Computed values

Lu₇ScHf₆N₁₄ in R-3 by DFT-PBEsol -> G 177 GPa, Young's modulus of elasticity 423 GPa
Ti3CH2 in R3m by DFT-r2SCAN -> G 103 GPa, Young's modulus of elasticity 255 GPa
K4Bi3SbO12 in R3 by DFT-r2SCAN -> G 36 GPa, Young's modulus of elasticity 92 GPa
Ba3Ga2O6 in I4/mmm by DFT-r2SCAN -> G 49 GPa, Young's modulus of elasticity 128 GPa
La₈PtTa₆MoO₃₂ in P1 by DFT-r2SCAN -> G 66 GPa, Young's modulus of elasticity 170 GPa
CuNb₄S₈ in F-43m by DFT-PBEsol -> G 30 GPa, Young's modulus of elasticity 81 GPa
Hf4Sb2Te3S8 in P3 by r2SCAN+rVV10 -> G 12 GPa, Young's modulus of elasticity 29 GPa
La3Zr4Ti2N9 in C2/m by DFT-PBEsol -> G 139 GPa, Young's modulus of elasticity 342 GPa
WAl₃ in C2/m by DFT-r2SCAN -> G 110 GPa, Young's modulus of elasticity 267 GPa
Sc₄Hf₃N₈ in I4/mmm by DFT-r2SCAN -> G 161 GPa, Young's modulus of elasticity 386 GPa
RhPt₆Ge in Cmcm by DFT-r2SCAN -> G 57 GPa, Young's modulus of elasticity 159 GPa
Na₂Ni₂Mo₃O₁₂ in C2/c by r2SCAN+U -> G 26 GPa, Young's modulus of elasticity 66 GPa